m-hafnium(IV) oxide, C(O)-Lu(Hf) / PBE0 / metastable transition level ε(−1/0) measured from the VBM 3.86 eV / metastable transition level ε(−2/−1) measured from the VBM 3.82 eV / metastable transition level ε(−3/−2) measured from the VBM 3.81 eV